| compound | space group | system | functional | remark | result |
|---|---|---|---|---|---|
| C12H11Cl3CoN6 | P-1 | - | r2SCAN+rVV10 | - | magnetization M 0.1 Bohr magnetons per atom |
| In3B2SbAs4 | Imm2 | uniaxially strained by -3.6% along [100] | DFT-PBEsol | doubtful | strain energy per atom 7.573 meV/atom |
| FeCu12In3 | P4/mmm | uniaxially strained by +3% along [100] | DFT-r2SCAN | - | DOS within ~0.4 eV of E_F 0.385 states/eV per atom; spin polarisation of the electronic states near the Fermi level -28.86 %; highest spin magnetic moment among all atomic sites 2.984 μB; σ_uniaxial (tensile > 0) 1.190 GPa |
| MnFeNi4 | Pmmm | - | DFT-r2SCAN | doubtful: it includes the strain energy of another functional's geometry | formation energy per atom -0.1 eV/atom |
| C12H16NiO2S8 | P-1 | pressure: 2 GPa | rVV10 | doubtful | electron effective mass m* 2.09 m0 |
| C12H10Br2ZnN2O4 | P-1 | - | rVV10 | - | electron effective mass m* 2.71 m0 |
| Ag2CaGe | Fm-3m | - | DFT-HSE06 | - | DOS within ~0.2 eV of E_F 0.156 states/eV per atom; average band velocity magnitude at E_F 9.454 10⁵ m/s; Hill shear modulus 6.37 GPa; aggregate Young's modulus Y (VRH) 18.46 GPa; c11 60.41 GPa; c12 59.75 GPa |
| Sc3Zn4 | I4/mmm | - | DFT-r2SCAN | - | calculated E_g 0.0 eV |
| Sc4AsTe4 | I4/m | - | DFT-PBEsol | - | formation energy per atom -1.2 eV/atom |
| CuAu-ordered InGaP2 | P-4m2 | under biaxial strain of +2.4% in the (001) plane | GFN1-xTB (tight binding) | - | average volume per atom 25 Å3/atom |
| MoCo4Al5 | P4/mmm | under biaxial strain of +1.2% in the (001) plane | DFT-r2SCAN | - | DOS within ~0.2 eV of E_F 0.581 states/eV per atom; strain energy per atom 3.382 meV/atom; ⟨σ_∥⟩ (tension positive) 3.825 GPa |
| HgN6 | P21/c | under biaxial strain of +0.75% in the (100) plane | HSE06+D3(BJ) | - | calculated E_g 3.6 eV |
| Zr2S2SeTe | Pm | - | rVV10 | - | formation energy per atom -1.2 eV/atom |
| FeCo3Pd | Imm2 | - | DFT-PBEsol | - | formation energy per atom 0.1 eV/atom |
| CaY3Ga8 | R3m | - | DFT-r2SCAN | - | density 6.116 g cm⁻³; mean nearest-neighbour distance 2.888 angstrom; unit-cell edge length a 5.507 angstrom; cell parameter along the c axis 26.81 angstrom; average of the 6 shortest interatomic distances from the Ga site 2.748 angstrom |
| Zn5STe4 | Imm2 | - | Stillinger-Weber (force field) | - | average volume per atom 27 Å3/atom |
| Ce2Rh3Al | R-3m | on the lattice of La2Rh3Al | MACE-MPA-0 (machine-learned potential) | - | c44 20.31 GPa; Voigt-Reuss-Hill Poisson ratio ν_VRH 0.341; longitudinal sound speed in the polycrystalline material 4.084 km/s; polycrystalline transverse sound velocity 2.008 km/s; θ_D^el 249.3 K |
| C4H6N6O3 | C2/c | under biaxial strain of -1.2% in the (001) plane | DFT-r2SCAN | - | hole effective mass (harmonic mean over directions) 3.605 m0 |
| Li10Zn4O9 | P42/nmc | under biaxial strain of +0.5% in the (001) plane | SG4 | - | electron effective mass m* 0.49 m0 |
| Ba3SrFe2Se9 | P3m1 | pressure: 1.5 GPa | PBEsol+DMFT | not the ground state | maximum PM-phase persistent d-shell moment 2.755 μB; largest instantaneous d-shell magnetic moment 2.950 μB |
| TaTiSi3C5 | Cm | - | DFT-PBEsol | - | average volume per atom 12 Å3/atom |
| Mg3Y2LuN3O3 | C2/m | - | DFT-r2SCAN | - | density 5.745 g cm⁻³; mean nearest-neighbour distance 2.244 angstrom; unit-cell edge length a 10.15 angstrom; b 4.700 angstrom; cell parameter along the c axis 6.506 angstrom; β (conventional cell) 106.2 deg |
| CsCl-type MnPd | - | under biaxial strain of -3% in the (111) plane | r2SCAN+SOC | not the ground state | magnetization M 2.3 Bohr magnetons per atom |
| C3H6CrN2O6 | P21/m | pressure: 1 GPa | r2SCAN+rVV10 | doubtful: two programs disagree under rVV10 | minimum first-shell distance around Cr 1.561 angstrom; longest center-to-vertex distance in the Cr coordination polyhedron 1.561 angstrom |